DFT results

Within r2SCAN+rVV10, tetragonal CaB$_{3}$Te (I4/mmm, no. 139) is found to have a calculated band gap of 0.00 eV. Within r2SCAN, orthorhombic barium iron iridium arsenide (Ba$_{2}$Fe$_{3}$IrAs$_{4}$) (C222, no. 21) is found to have a calculated band gap of 0.00 eV. Within HSE06, tetragonal sodium lanthanum copper oxide (NaLa$_{2}$Cu$_{3}$O$_{6}$) (P4/mmm, no. 123) is found to have a calculated band gap of 2.81 eV. Within HSE06, SrSiF6 (R-3) is found to have a calculated band gap of 9.91 eV. trigonal calcium magnesium iodide (Ca$_{2}$MgI$_{6}$) (P$\bar{3}$1m, no. 162) was studied in HSE06, where its calculated band gap equals 3.43 eV. Within HSE06, tetragonal zinc beryllium tungsten nitride (Zn$_{2}$BeWN$_{4}$) (I$\bar{4}$, no. 82) is found to have a calculated band gap of 3.60 eV. orthorhombic lithium magnesium manganese nitride (Li$_{5}$MgMnN$_{4}$) (Pmmn, no. 59) was studied in r2SCANh, where its calculated band gap equals 1.61 eV. orthorhombic scandium zirconium oxide (Sc$_{2}$Zr$_{2}$O$_{7}$) (Amm2, no. 38) was studied in r2SCAN, where its calculated band gap equals 3.68 eV. monoclinic ordered Sn$_{0.75}$Ge$_{0.25}$Te (Cm, no. 8) was studied in r2SCAN+rVV10, where its calculated band gap equals 0.20 eV. Within r2SCAN, trigonal tantalum tungsten nitride (TaW$_{2}$N$_{5}$) (P3, no. 143) is found to have a calculated band gap of 0.00 eV. rhombohedral tungsten molybdenum nitride (WMo$_{2}$N$_{6}$) (R$\bar{3}$m, no. 166) was studied in r2SCAN, where its calculated band gap equals 0.00 eV. Within HSE06, monoclinic Th$_{4}$Pt$_{3}$AuCdBi (Pm, no. 6) is found to have a calculated band gap of 0.00 eV. monoclinic Mg$_{3}$V$_{7}$Si$_{5}$O$_{20}$ (C2/m, no. 12) was studied in r2SCAN+U, where its calculated band gap equals 2.66 eV. tetragonal intermetallic Cr$_{4}$CoAl$_{3}$ (P4/mmm, no. 123) was studied in r2SCAN, where its calculated band gap equals 0.00 eV. Mg3O2S (Pmc21) was studied in r2SCAN+rVV10, where its calculated band gap equals 3.50 eV. Within r2SCAN+rVV10, triclinic magnesium molybdenum selenide (MgMo$_{2}$Se$_{7}$) (P1, no. 1) is found to have a calculated band gap of 0.98 eV. Within HSE06, rhombohedral scandium selenite (R3m, no. 160) is found to have a calculated band gap of 4.19 eV. Within r2SCAN, hexagonal ordered FeSn$_{0.5}$Ge$_{0.5}$ (P6mm, no. 183) is found to have a calculated band gap of 0.00 eV. Within PBEsol, cubic intermetallic Pd$_{2}$NiIn (Fm$\bar{3}$m, no. 225) is found to have a calculated band gap of 0.00 eV. orthorhombic gold vanadium oxide (AuV$_{3}$O$_{6}$) (Pmn2$_{1}$, no. 31) was studied in r2SCAN+U, where its calculated band gap equals 0.00 eV. BaAlRhO4 (P21/m) was studied in r2SCAN, where its calculated band gap equals 2.20 eV. Within r2SCAN, rhombohedral lanthanum zirconium nitride (LaZr$_{3}$N$_{5}$) (R3m, no. 160) is found to have a calculated band gap of 1.09 eV. Within r2SCAN+rVV10, monoclinic copper bismuth antimonide (CuBiSb$_{2}$) (C2/m, no. 12) is found to have a calculated band gap of 0.00 eV. Within r2SCANh, orthorhombic barium titanium sulfide (Pnma, no. 62) is found to have a calculated band gap of 0.90 eV. As measured, BaTiS3 (hexagonal, P63cm) has a band gap of 0.3 eV (approximate value).